DFT results

An O atom (bonded to 3 In and 1 Ga; 3.48 Å from the defect) at interstitial H (charge -1; as H on metal; nearest metals In at 1.8 Å, In at 2.0 Å, Ga at 2.7 Å, In at 3.5 Å and In at 3.6 Å) in amorphous indium gallium oxide with an atomic In:Ga ratio of 2:1 was studied in r2SCAN (remark: not checked against measurements; a learned potential made the glass; usually not the lowest form at this charge; includes a lasting rearrangement of the glass; without the cell's charged background, about 0.2 eV higher per unit of positive charge; with the core hole its sign may differ), where its initial-state O 1s core-level shift (CLS) from the mean O binding energy in the defect-free film equals -0.10 eV and its initial-state chemical shift of the O 1s XPS binding energy from the same atom's defect-free value equals -0.14 eV.

Within r2SCAN, an O atom (bonded to 1 In, 1 Ga and 2 Zn; 3.15 Å from the defect) at an O vacancy (charge 0; the missing O was bonded to 2 In, 1 Ga and 1 Zn; nearest metals Zn at 1.5 Å, Ga at 1.7 Å, In at 2.2 Å, In at 2.7 Å and In at 3.2 Å) in non-crystalline In–Ga–Zn oxide with [In]:[Ga]:[Zn] = 3:2:1 (remark: not checked against measurements; a learned potential made the glass; with the core hole its sign may differ) is found to have an initial-state O 1s core-level shift (CLS) from the mean O binding energy in the defect-free film of 0.57 eV and an initial-state chemical shift of the O 1s XPS binding energy from the same atom's defect-free value of 0.06 eV.

Within r2SCAN, an O atom (bonded to 1 In, 2 Ga and 1 Zn; to 1 In and 2 Ga without the defect; 3.55 Å from the defect) at an O vacancy holding one H (charge +1; as H on metal; the missing O was bonded to 2 Ga and 1 Zn; nearest metals Ga at 1.7 Å, Zn at 2.2 Å, Ga at 2.2 Å, Zn at 2.8 Å and Ga at 3.2 Å) in non-crystalline In–Ga–Zn oxide with [In]:[Ga]:[Zn] = 2:3:1 (remark: not checked against measurements; a learned potential made the glass; includes a lasting rearrangement of the glass; without the cell's charged background, about 0.2 eV higher per unit of positive charge; with the core hole its sign may differ) is found to have an initial-state O 1s core-level shift (CLS) from the mean O binding energy in the defect-free film of 0.36 eV and an initial-state chemical shift of the O 1s XPS binding energy from the same atom's defect-free value of 0.36 eV.

Within r2SCAN, an O atom (bonded to 2 Ga and 2 Zn; to 1 Ga and 2 Zn without the defect; 2.69 Å from the defect) at an O vacancy (charge +2; the missing O was bonded to 1 Ga and 3 Zn; nearest metals Zn at 2.0 Å, Zn at 2.0 Å, Ga at 2.2 Å, Zn at 2.8 Å and Ga at 3.0 Å) in amorphous In-Ga-Zn oxide (In:Ga:Zn = 1:3:6) (remark: not checked against measurements; a learned potential made the glass; includes a lasting rearrangement of the glass; without the cell's charged background, about 0.2 eV higher per unit of positive charge; with the core hole its sign may differ) is found to have an initial-state O 1s core-level shift (CLS) from the mean O binding energy in the defect-free film of 0.39 eV and an initial-state chemical shift of the O 1s XPS binding energy from the same atom's defect-free value of 0.82 eV.